## half-Heusler TiNiSn (space group F-43m)
DFT (PBE) results
lowest q = 0 optical phonon frequency ν_opt (minus sign if imaginary): 215.2 1/cm

## cassiterite (SnO2), (110) plane strained biaxially by -1.2%
DFT (PBEsol) results
lowest q = 0 optical phonon frequency ν_opt (minus sign if imaginary): 84.93 1/cm

## trigonal HgCdSe2 (space group P3m1), uniaxial strain ∥ [1-100]: -2.4%
optB88-vdW results
lowest q = 0 optical phonon frequency ν_opt (minus sign if imaginary): 21.75 1/cm

## wurtzite AlP (space group P6_3mc)
MACE-MPA-0+D3(BJ) (machine-learned potential) results
lowest q = 0 optical phonon frequency ν_opt (minus sign if imaginary): 103.6 1/cm

## HfNbTi2Si4 (space group Pmm2)
PET-MAD-S 1.6 (machine-learned potential) results
lowest q = 0 optical phonon frequency ν_opt (minus sign if imaginary): -51.91 1/cm

## tetragonal CuNaSe (space group P4/nmm), (110) plane strained biaxially by +2.4%, remaining dimensions unchanged
PET-MAD-S 1.6+D3(BJ) (machine-learned potential) results
lowest q = 0 optical phonon frequency ν_opt (minus sign if imaginary): 60.34 1/cm

## tetragonal GaAl2As3 (space group I-4m2), (110) plane strained biaxially by +3%
DFT (PBE) results
lowest q = 0 optical phonon frequency ν_opt (minus sign if imaginary): 79.57 1/cm

## hexagonal PCl3 (space group P6_3)
DFT-LDA results
lowest q = 0 optical phonon frequency ν_opt (minus sign if imaginary): 82.89 1/cm

## 3C-SiC (space group F-43m), (001) plane strained biaxially by +1.5%
DFT (PBEsol) results
lowest q = 0 optical phonon frequency ν_opt (minus sign if imaginary): 766.4 1/cm

## trigonal GaInAs2 (space group P3m1)
DFT-LDA results
lowest q = 0 optical phonon frequency ν_opt (minus sign if imaginary): 44.28 1/cm

## hexagonal CrSi2 (space group P6_422), under an applied pressure of 1.5 GPa
DFT (PBE) results
lowest q = 0 optical phonon frequency ν_opt (minus sign if imaginary): 203.4 1/cm

## tetragonal CdZnTe2 (space group P-4m2)
DFT (PBEsol) results
lowest q = 0 optical phonon frequency ν_opt (minus sign if imaginary): 44.55 1/cm